- wurtzite aluminum nitride, Y$_{Al}$–N$_{i}$ pair, charge +1, spin 1, about C1 symmetry, nucleus: N with 4 Al at 1.85 to 1.91 Å, 3.61 Å from the atom with the most spin: HSE06 ¹⁴N HFC principal value A$_{ii}$ (lowest in magnitude) 2.02 MHz, intermediate-magnitude principal value of the ¹⁴N hyperfine tensor 2.23 MHz, ¹⁴N hyperfine A-tensor eigenvalue with the largest absolute value 4.77 MHz, core-polarization correction to the ¹⁴N Fermi-contact hyperfine coupling -0.82 MHz